First-principles data

hexagonal aluminum(III) oxide (Al₂O₃) in No. 194, (101̄0) facet, film 7.8 angstroms in thickness
functional: sX-LDA
computed E_g (direct): 4.205 eV
measured: bulk Al2O3 (hR10, R-3c): band gap 8.7 eV (ceramic, >99% purity)

monoclinic Hf₂TiS₄Se₂ in No. 12
functional: HSE12s
remark: doubtful: the run may have ended in a false, metastable or unconverged electronic or spin state
computed E_g (direct): 1.237 eV

CsAgCdTe2 in I-4m2, (100) surface, 6.8 Å film
functional: HSE
computed E_g (direct): 1.452 eV

HgZn2Se3 in Cc, (010) surface, 6.2 Å film
functional: r²SCAN
computed E_g (direct): 1.752 eV